- monoclinic Al5NPAs3 (space group Cm, no. 8): mBEEF volume per atom 19.1 Å3/atom
- orthorhombic CuBiZrS4 (space group Imma, no. 74), external pressure of 2 GPa: HSE06 calculated minimum direct band gap 1.048 eV
- trigonal Hf3PtSe8 (space group P-3m1, no. 164), under biaxial strain of +1.6% in the (0001) plane: r²SCAN+D3(BJ) relative change in the (0001) interplanar spacing -1.032 %
- rhombohedral Ga2TeS (space group R3m, no. 160), external pressure of 4 GPa: rev-vdW-DF2 calculated minimum direct band gap 0.292 eV